Simulation summary

With r²SCAN, we obtain for a Ga dangling bond with three N back-bonds and added NH2 near the Si3N4 interface on the polar faces of Al0.25Ga0.75N (Al0.25Ga0.75N side of interface 1 with Si3N4 (Al0.25Ga0.75N(0001), metal polarity), distance 0.6 Å) (remark: one site in one model; the site was built around H, so may be tight; a lower structure may be missing; the passivant also bonds to other atoms; its depth differs with its charge; not checked against measurements) a ΔE_rxn for passivation against N2 and H2 molecules at a mid-gap EF of Al0.25Ga0.75N (negative exothermic) of -2.40 eV and a passivation reaction energy (negative if exothermic) from NH3, releasing 1/2 H2, Fermi level at mid-gap of Al0.25Ga0.75N of -1.41 eV. Calculations on a Si dangling bond (backed by three O) with added NH2 near the interface of SiO2 on Si0.75Ge0.25(110) strained to Si (at a depth of 4.3 Å in amorphous SiO2 from interface 2) with r²SCAN (remark: one site in one model; the site was built around H, so may be tight; a lower structure may be missing; not checked against measurements) yield a ΔE_rxn for passivation against N2 and H2 molecules at a mid-gap EF of Si0.75Ge0.25 (negative exothermic) of -3.45 eV and a passivation reaction energy (negative if exothermic) from NH3, releasing 1/2 H2, Fermi level at mid-gap of Si0.75Ge0.25 of -2.46 eV.